First-principles data

[ωB97X-D3(BJ)] gaseous Ta(CF3)F4, name: tetrafluoro(trifluoromethyl)tantalum: stockholder (Hirshfeld) charge on Ta = 0.91 e, Hirshfeld charge q(CF₃) = -0.11 e, least positive Hirshfeld partial charge on a single terminal fluorine at the tantalum center = -0.21 e, most positive charge from Hirshfeld population analysis for a terminal fluorine attached to the tantalum centre = -0.19 e
[a mean-field microkinetic model on RPBE//rev-vdW-DF2 (worse than guessing on published processes)] WSi2 film grown by thermal ALD from successive W(CO)6, SiH4 and H2 exposures, in that order, on Si-terminated tetragonal-phase WSi2(112), doses: 10 Pa for 2 s then 100 Pa for 10 s then 100 Pa for 10 s, with 5 s purges (remark: this model missed its lab check; growth from the precursor alone may be false; the model has no sink for the precursor's carbon, so any that stays limits growth; saturation is unsure, as dense layers rebuild the surface; no growth of WSi2; that may be false, as this functional puts deposition too far uphill): net growth per cycle (GPC) of Si at 400 °C = 0.00 atoms/nm², net growth per cycle (GPC) of W at 400 °C = 0.00 atoms/nm²
[HSE06 on r²SCAN+rVV10 geometries] polar orthorhombic (Pca21) HfO2 with Sr on 3.12% of the cation sites and compensating vacancies on 1.56% of the O sites, (001) film at -2% biaxial strain, one quasi-random Hf31SrO63 cell, lowest unconstrained path found for polarization reversal in 32 formula units (remark: not checked against measurements; the path passes a structure below both polar states): polarization switching barrier = 31.6 meV per formula unit
[LAK on r²SCAN geometries] amorphous 1:4:1 indium-gallium-zinc oxide, O atom (bonded to 1 In and 3 Ga; 2.84 Å from the defect) at an O vacancy (charge 0; the missing O was bonded to 3 Ga; nearest metals Ga at 1.6 Å, Ga at 1.7 Å, Ga at 2.4 Å, Ga at 2.8 Å and Ga at 3.2 Å) (remark: such values missed their lab check; a learned potential made the glass): ¹⁷O quadrupolar coupling constant C_Q = -1.07 MHz
[r²SCAN+rVV10//rev-vdW-DF2] Ta(NH)Br2* dissociation to Ta(NH)Br* + Br* over ε-TaN(10-11) with N termination (remark: the same calculation in rev-vdW-DF2 missed its lab check; the saddle is mainly another motion than the bond's breaking): activation energy from the adsorbed reactant = 0.54 eV
[r²SCAN with a full core hole] amorphous 2:1:1 indium-gallium-zinc oxide, O atom (neighbours Ga at 1.82 Å (which has 4 O), In at 2.23 Å (6 O), In at 2.24 Å (5 O), Zn at 2.44 Å (5 O)), defect-free quenched configuration #2, spectral broadening 1 eV, measured ZnO peak used as the energy calibration standard (remark: such values missed their lab check; a learned potential made the glass): X-ray absorption onset E_onset at the O K edge (0.25 Mb criterion) = 531.67 eV, intensity-weighted mean energy of the O K-edge absorption (528–548 eV) = 538.11 eV, E_peak (O K-edge XAS, peak 1 of 2) = 533.6 eV, E_peak (O K-edge XAS, 2nd of 2 peaks) = 539.5 eV
[ωB97X-D3(BJ)] gaseous YHCl2, name: dichlorohydridoyttrium: Y–H interatomic distance = 1.972 Å, center-to-ligand Y-Cl separation = 2.440 Å, Cl–Y–Cl angle = 125 deg, θ_Cl-Y-H = 118 deg
[r²SCAN+rVV10] α-cristobalite SiO2(101) slab with 4.9 Si-H terminations per nm² of surface, reaction HfCl4 → HfCl3* + Cl* (opening one of the surface's Si-O bonds), A = 1.63 nm² per cell: dTS(Hf–O) of the bond formed in the reaction = 2.07 Å, dTS(Cl–Si) of the bond formed in the reaction = 2.13 Å, Hf–Cl separation at the saddle point for the bond that breaks = 4.19 Å, O–Si separation at the saddle point for the bond that breaks = 1.93 Å, lower bound on the imaginary frequency along the reaction coordinate at the transition state = 14 1/cm